Simulation summary

r²SCAN+rVV10 run on B4WY(041) surface in Pbam finished: surface formation energy = 2.76 J/m2
r²SCAN+rVV10 run on molybdenum sulfide selenide(0001) surface in P-3m1 finished: surface formation energy = 0.19 J/m2